Simulation summary

Formula	Space group	System	Method	Remark	Result
the aqueous oxidation of the Ge-Si bond of GeH(SiH3)2-SiH3 (a cluster model of SiGe) by HO2⁻	-	3 further explicit waters, etchant at 1 mol/L, multistep oxidation	ωB97M-V/SMD//B3LYP-D4	this method missed its lab check; the change with temperature is unreliable; ωB97M-V's barriers for Ge and SiGe are far above those from measured etch rates	Gibbs free energy barrier at 80 °C (largest rise from the reactants or any preceding minimum) 48.6 kJ mol⁻¹; base-10 logarithm of the per-bond Eyring rate in s⁻¹ at 80 °C and an etchant concentration of 1 mol L⁻¹ 5.7
3C-carborundum	-	point defect H<sub>i</sub>, net charge -1 per defect, number density 1 x 10^20/cm^3, scattering by free charge carriers excluded	HSE06 (partly with r2SCAN force constants) + T-matrix and Boltzmann transport	the same calculation in r2SCAN missed its lab check on dopants that give free carriers; the defect's scattering is probably a little low; may not be converged in the phonon mesh	phonon thermal conductivity degradation (T = 300 K) 36 %; excess thermal resistivity at 300 K 1.0 m K/kW
clean W(110)	-	surface W atom (bonded to 10 W, and to O and Mo of the adsorbate; 0.1 Å above the adsorbate-free surface's top heavy atom) beside the adsorbed product of the step MoO2Cl2 → MoOCl2* + O*, adsorbed at an areal density of 0.88/nm²	r2SCAN on r2SCAN+rVV10 geometries	the product may have lower forms	Q<sub>Bader</sub> of W (ground state) 0.37 e; q<sub>Bader</sub>(W) with the core hole (hole charge included) -0.20 e
amorphous Si<sub>3</sub>N<sub>4</sub> film surface with NH<sub>2</sub> and NH site densities of 4.3 and 4.3 nm⁻², respectively	-	trichloro(cyclopentadienyl)hafnium adsorbed on a full inhibitor layer of acetylacetone (enol) (bound by Hacac + NH2* → C5H7O2* + NH3; 3.4 per nm²), less one molecule per cell,, surface cell area 1.16 nm²	HSE06-D3(BJ)//r2SCAN+rVV10	not checked against measurements; one patch of a glass that a learned potential made; the slab has a lower form	adsorption energy for molecular (undissociated) adsorption, negative if favourable -0.98 eV
one Al atom on a free-standing 1H-WS<sub>2</sub> sheet with a WS3 vacancy complex cut from the top side, three S neighbours of the missing W being absent	-	-	HSE06+rVV10 on r2SCAN+rVV10 geometries	the same calculation in r2SCAN+rVV10 missed its lab check	binding energy at the most stable site, relative to the free atom (positive = bound) 4.62 eV; energy at the penetration transition state, referenced to the free atom -2.99 eV; energy at the most stable site relative to an adatom on the pristine sheet -3.46 eV; energy at the top of the pass-through path measured from the adatom state on the pristine monolayer -1.83 eV
InGaZnO4	P2/m	interstitial F, with its cations ordered, in its lowest form at each charge	DD-r2SCAN	not checked against measurements	relaxation volume in charge state 0 9.9 Å³
aqueous cleavage of the B-O bond of B(OH)2-OH by H2O2 (keeping its O-O bond)	-	microsolvated by 3 extra waters, 1 mol/L etchant, associative route	PBE0-D3(BJ)/SMD//B3LYP-D4	this method missed its lab check	free energy of the pre-reaction complex with respect to the isolated reactants at 25 °C 20.2 kJ mol⁻¹; Gibbs free energy of the first intermediate (adduct) relative to the separated reactants at 25 °C 56.9 kJ mol⁻¹; ΔG(IM2) relative to isolated reactants (adduct, T = 25 °C) 49.3 kJ mol⁻¹; Gibbs energy ΔG of the B–O bond-breaking transition state TS3 at 25 °C referenced to infinitely separated reactants 56.7 kJ mol⁻¹; ΔG of the product complex vs. separated reactants (25 °C) 24.9 kJ mol⁻¹
Si0.5Ge0.5(100)-(2×1), with one H on each dimer atom	-	C atom (in C2H6Al; bonded to 3 H and Al; one of 2 alike) of reacted AlMe3 (split into C2H6Al (on Ge) and CH3 (on Si)), coverage 0.82 per nm²	r2SCAN+rVV10	one random arrangement of the alloy; other products may be lower	shortest C–H bond 1.09 Å; longest C-H bond distance 1.10 Å; bonded C–Al distance 1.95 Å; perpendicular height above the outermost heavy atom of the adsorbate-free substrate 3.1 Å
amorphous TiO<sub>2</sub> with 4.1 OH/nm²	-	reaction O-H* + Ru(EtCp)2 → O-Ru(EtCp)* + EtCpH (Ru(EtCp)2 = bis(ethylcyclopentadienyl)ruthenium) at a full inhibitor layer of aniline (bound by aniline + OH* → C6H6N* + H2O; 2.7 per nm²), less one molecule per cell,, 1.46 nm² periodic slab, gas held at 10 Pa	transition-state theory on HSE06-D3(BJ)//r2SCAN+rVV10	not checked against measurements; an unconfirmed saddle; one patch of a glass that a learned potential made; the separated products may be too high; with estimated vibrations	log10(r<sub>net</sub> / s⁻¹) per site at 150 °C, competing reactions neglected -12.6; log10(r<sub>net</sub> / s⁻¹) per site at 250 °C, competing reactions neglected -10.1; log10(r<sub>net</sub> / s⁻¹) per site at 350 °C, competing reactions neglected -8.5
amorphous oxide of In and Zn in the atomic ratio 2:1	-	In atom (neighbours O at 2.05, 2.08, 2.16, 2.17 and 2.28 Å; nearest metal Zn at 3.07 Å; 2.37 Å from the defect) at interstitial H (charge +1; as a hydroxyl; nearest metals In at 2.4 Å, In at 2.7 Å, In at 2.8 Å, In at 2.9 Å and In at 3.3 Å)	r²SCAN	such values missed their lab check, which had only other elements; a learned potential made the glass	¹¹⁵In nuclear quadrupole coupling constant (C_Q) -335 MHz; quadrupolar asymmetry 0.37
hydroxylated (-111) surface of monoclinic HfO<sub>2</sub> with 2.3 terminal and 2.3 bridging OH groups per nm²	-	C atom (bonded to H and 2 C) of intact adsorbed hexafluoroacetylacetone (enol), adsorbed at an areal density of 0.76/nm²	r2SCAN on r2SCAN+rVV10 geometries	at best metastable, as a reacted form is lower; a bond of the surface opens	Q<sub>Bader</sub> of C (ground state) 0.06 e; q<sub>Bader</sub>(C) with the core hole (hole charge included) -1.21 e; gain in QTAIM electron population of the adsorbate due to the core hole (exaggerates the charge transfer) 0.21
first transition state in the aqueous cleavage of the Si-O bond of Si(OSi(OH)3)F2-OSi(OH)3 (a cluster model of SiO2) by F⁻	-	3 further explicit waters, etchant at 1 mol/L, associative path; at this point: Si-F forms	B3LYP-D4/C-PCM	-	Si–O_LG distance (LG: leaving group) 1.612 Å; magnitude of the unstable-mode frequency 200 cm-1; length of the partially formed Si-F bond 2.273 Å; angle of the bond being formed to the leaving-group bond 83 degrees
gaseous W(OH)3	-	name: trihydroxotungsten	B2GP-PLYP-D3(BJ)//ωB97X-D3(BJ)	not checked against measurements; a ground state's spin is unsure	vertical ionization potential 7.59 eV; adiabatic ionization energy (AIE) 6.19 eV
interstitial H near the interface of Al2O3 on 4H-SiC(0001)	-	2.5 Å into the 4H-SiC from interface 1, the Si face, (0001), of 4H-SiC against Al2O3, bonded to 1 C + 1 Si at charge +1, bonded to 3 Si at charge -1	HISS	one site in one model; a metastable level in HSE06; its depth differs with its charge; the same calculation in HSE06 missed its lab check	+1/0 CTL referenced to the 4H-SiC VBM 3.22 eV
phosphosilicate glass with one P to eight Si (modelled as Si32P4O74)	-	one CO molecule, at one cell's lowest site, centred 3.23 Å from the nearest atom of the undisturbed glass, closest contact C to O 3.14 Å	r2SCAN on r2SCAN+rVV10 geometries	not checked against measurements; the glass is a bond-switching model	solution energy (relative to the free gas, negative if bound) -0.12 eV
diamond-cubic Ge	Fd-3m	In on Ge's site, charge -1, no free-carrier scattering	r2SCAN + T-matrix and Boltzmann transport	this method missed its lab check on dopants that give free carriers	defect density required to reduce the lattice thermal conductivity by 10% at 300 K 1.7e+19 cm^-3; defect density required to reduce the lattice thermal conductivity by 50% at 300 K 4.8e+20 cm^-3